Computed values

gaseous VCl2, name: vanadium dichloride
functional: G0W0@ωB97X-D3(BJ)//ωB97X-D3(BJ)
remark: not checked against measurements
negative of the energy of occupied level 1 relative to vacuum, counted from the highest, degenerate levels grouped: 9.7 eV
negative of the energy of occupied level 2 relative to vacuum, counted from the highest, degenerate levels grouped: 10.3 eV
negative of the energy of occupied level 3 relative to vacuum, counted from the highest, degenerate levels grouped: 11.9 eV
negative of the energy of occupied level 4 relative to vacuum, counted from the highest, degenerate levels grouped: 12.3 eV
negative of the energy of occupied level 5 relative to vacuum, counted from the highest, degenerate levels grouped: 12.3 eV
negative of the energy of occupied level 6 relative to vacuum, counted from the highest, degenerate levels grouped: 13.6 eV